Calculated properties

Crystal; Symmetry; System; Theory; Remark; A_iso(⁹Be) [MHz]; ⁹Be anisotropic hyperfine parameter b (A∥ = a + 2b) [MHz]; ⁹Be nuclear quadrupolar coupling constant C_Q [MHz]; net unpaired spin inside the atomic Voronoi polyhedron [electrons]
diamond (C); -; (Si_{C}–Be_{C}) defect complex, charge -1, spin 1/2, about C3v symmetry, nucleus: Be with 3 C at 1.61 Å and 1 Si at 1.86 Å, part of the defect, 1.86 Å from the atom with the most spin; DD-PBE0 on HSE06 geometries; -; -18.6; -5.45; 1.65; 0.232
4H-SiC; P63mc; B on Si's site next to Be on Si's site, 4H polytype, charge 0, spin 1/2, on the hexagonal site of Si and the hexagonal site of Si, about C1 symmetry, nucleus: Be with 3 C at 1.77 to 1.82 Å, part of the defect, 1.82 Å from the atom with the most spin; DD-PBE0 on HSE06 geometries; the cell is far too small for this state; 1.16; -0.59; 2.09; 0.016